compound & case & method & remark & segregation energy from an interstitial site in bulk Ir (negative if bound) (most stable site) [eV] \\
\hline
N at the coincidence interface of Ir(111) with O-terminated α-quartz SiO2(0001) & one solute atom per 0.83 nm², matched at 13:4 surface cells, rotated by 13.9°, SiO2 strained by -0.4% and -0.4% & GGA-PBEsol & not checked against measurements; an idealized interface, with no sites tried inside the SiO2; the partner has distorted & -2.13 \\
N at the coincidence interface of Ir(111) with N-terminated wurtzite AlN(000-1) & interfacial solute density of one atom per 0.77 nm², 4:3 surface cells in coincidence at 30°, AlN side strained by 1% and 1% & r²SCAN & not checked against measurements; an idealized interface, with no sites tried inside the AlN & -1.74 \\
fcc Ir Σ5 (001) twist grain boundary containing N & one impurity atom per 0.74 nm² & r²SCAN & this method missed its lab check & -0.86 \\
N at the Ir(111)/TiN(001) coincidence interface & interfacial solute density of one atom per 1.02 nm², 16:11 surface cells in coincidence at 4.3°, TiN side strained by 3.6% and 0.3% & RPBE & not checked against measurements; an idealized interface, with no sites tried inside the TiN & -1.95 \\